Computed values

BaPb₂F₆ (space group P-3m1)
functional: r2SCAN+rVV10
volume: 17.9 Å³ per atom

La7Pt3 (space group P63mc), (0001) surface
functional: DFT (r2SCAN)
surface energy: 0.90 J/m²

Cu₃Mg₂TaO₆ (space group P6₃/mcm)
functional: r2SCAN+U
density: 6.05 g/cm³
energy above competing phases: 12 meV/atom

La₂YWO₃N₃ (space group P2₁)
functional: DFT (r2SCAN)
bulk modulus: 160 GPa

LaNbO4 (space group C2/c)
functional: DFT (r2SCAN)
formation energy: -3.41 eV per atom

Ca₂AuBi (space group P2₁/m)
functional: DFT (r2SCAN)
formation energy: -0.97 eV per atom

ZrCoSb (space group P-62m)
functional: DFT (r2SCAN)
formation energy: -0.47 eV per atom

AgGe₂P₃ (space group Imm2)
functional: r2SCAN+rVV10
net magnetic moment: 0.00 μB per atom

Ag₃TaTe₄ (space group P-43m), temperature: 600, bands: hse06, carriers: electrons, doping: 19
functional: phonons at Γ and the response to a field (r2SCAN+rVV10)
static permittivity, as AMSET was given it: 7.2
polar phonon's effective energy: 13 meV

Ta₂O₃F₃ (space group Pm-3m)
functional: DFT (r2SCAN)
density: 6.27 g/cm³
energy above competing phases: 25 meV/atom
cohesive energy: 6.61 eV/atom
states at Fermi level: 0.26 per eV per atom

Co₃Ni₂ (space group R-3m)
functional: DFT (r2SCAN)
largest atomic moment: 1.97 μB
magnetisation: 1.52 T
size of the spin polarisation at Fermi level: 70 %
lead of parallel spins over the best other order: 18 meV per magnetic atom
expt.: Ni0.4Co0.6 (alloy, fcc, Fm-3m): saturation magnetisation = 1.4 T

Nd₂Zr₃O₉ (space group P-1)
functional: hybrid DFT (HSE06)
remark: 4f levels left out
calculated least direct gap: 5.55 eV
calculated band gap with spin-orbit coupling: 5.42 eV

L10 CoPt, (201) surface
functional: DFT (r2SCAN)
surface energy: 2.05 J/m²

B3 BeTe
functional: DFT (r2SCAN)
lattice thermal conductivity in its best direction at 300 K by the Boltzmann equation in r2SCAN: 77.32 W/(m K)

RhPO₄ (space group Imma)
functional: DFT (r2SCAN)
density: 4.48 g/cm³
energy above competing phases: -28 meV/atom
cohesive energy: 5.09 eV/atom

cubic perovskite CsCdBr₃, temperature: 600, bands: hse06, doping: 21
functional: r2SCAN's bands fitted to HSE06's (with spin-orbit coupling)
band gap of the bands used, in HSE06 with spin-orbit coupling, negative for an overlap: 1.82 eV

NbV₃O₈ (space group Immm)
functional: r2SCAN+U with the gap of HSE06, with independent particles
film's extinction coefficient k at 193 nm: 1.38
film's refractive index n at 193 nm: 2.20

(B₂P₃H₁₂)(BF₄) (space group P1)
functional: the Bethe-Salpeter equation (on r2SCAN's bands)
binding energy of the lowest singlet exciton by the Bethe-Salpeter equation: 1.925 eV
height of the first bright exciton above the lowest singlet: 0.000 meV
separation of the lowest singlet from the first that isn't dark: 0.000 meV
total oscillator strength of the first bright exciton: 3.68 per nm³
best-polarised oscillator strength of the first bright exciton: 11.1 per nm³
height of the lowest singlet exciton above the lowest triplet: 755.4 meV

TiVB₂ (space group Pmma)
functional: DFT (r2SCAN)
resistivity at 300 K of a square wire 8 nm wide in r2SCAN: 17.5 μΩ cm

spinel MgCo₂O₄, temperature: 300
functional: DFT (r2SCAN)
lattice thermal conductivity along c at 300 K by the Boltzmann equation in r2SCAN: 64.19 W/(m K)

HfSn6S8 (space group Fm-3m)
functional: DFT (r2SCAN)
formation energy: -0.68 eV per atom

Li4Si2H (space group C2/m)
functional: DFT (r2SCAN)
volume: 13.1 Å³ per atom

MgBeS₂ (space group Pca2₁)
functional: DFT (r2SCAN)
bulk modulus: 76 GPa

Ag2MgGeTe4 (space group R-3m)
functional: r2SCAN+rVV10
bulk modulus: 61 GPa